According to r2SCAN, BaAg2GeF8 in P2/m has a shear modulus μ of 11.7 GPa, a Young's modulus E of 32.1 GPa, a Poisson's coefficient ν of 0.37, a volumetric mass density of 5.22 g/cm^3, a bulk modulus of 31.9 GPa and a universal anisotropy index (5G_V/GR + KV/KR − 6) of 4.4.

At the r2SCAN level, YRuIrSi2 in #119 shows a (ρλ)_max (worst transport axis) of 19.1 ×10⁻¹⁶ Ω m².

According to r2SCAN, La4Sn2N in #11 has an avg. Bader charge (La) of 1.41 e, an avg. Bader charge (Sn) of -1.97 e and an avg. Bader charge (N) of -1.70 e.

At the HSE06 level, Na4TlY3O8 in #166 shows a calculated bandgap energy of 2.98 eV.

At the r2SCAN level, Co2IrGa3 in P4/mmm shows a calculated energy gap including spin-orbit interaction of 0.00 eV.

According to r2SCAN+U, Na2NpF6 in #150 has a n(Np 6d) per atom summed over filled states of 1.2, a band center ε_6d − E_VBM of occupied Np states of -4.26 eV, a n(Np 5f) per atom summed over filled states of 3.5, a band center ε_5f − E_VBM of occupied Np states of -0.70 eV, a n(F 2p) per atom summed over filled states of 5.6 and a band center ε_2p − E_VBM of occupied F states of -3.06 eV.

According to r2SCAN, Sr2Ni2Ir in C2/c has a calculated bandgap energy of 0.00 eV.

According to r2SCAN, Mg4AgSn in C2/c has an ε2^inter(3 eV) of 8.7 and an ε2^inter(5 eV) of 1.7.